DFT results

| compound | space group | case | theory | remark | result |
|---|---|---|---|---|---|
| SiH(NH2)2–NHSiH3 + H3PO4 reaction in water (Si–N cleavage, cluster model of H-rich nitride or polysilazane) | - | extra explicit waters: 3, etchant: 1 M, mechanism: associative, path: alternative to the lowest found | LC-ωPBE-D3(BJ)/SMD//B3LYP-D4 | this method missed its lab check; ωB97M-V's Si-N barriers are far below those from measured etch rates | maximum Gibbs energy rise from the reactants or any minimum to a later transition state at 25 °C 30.4 kJ/mol |
| HfO2 | Pca21 | W on Hf's site | r2SCAN | - | d_min(W–O), q = -3 2.04 angstrom; W off-site displacement, q = -3 0.73 angstrom; d_min(W–O), q = -4 2.02 angstrom; W off-site displacement, q = -4 0.74 angstrom |
| H2Se adsorbate on a clean TiO2(101) substrate (anatase phase) | - | associative (non-dissociative) adsorption at 0.86 nm⁻² | r2SCAN+rVV10 | - | shortest Se-Ti bond length between adsorbate and surface 2.90 angstrom; largest change in selenium-hydrogen bond length on adsorption 0.010 angstrom |
| L12 scandium trialuminide | Pm-3m, No. 221 | Mg-for-Sc substitution | RPBE | not checked against measurements | Ω_rel 2.2 Å^3; rate of change of formation energy with (001) in-plane biaxial tensile strain -18 meV/%; dE_f/dε (uniaxial stress ∥ [100], tensile ε > 0) -7 meV/% |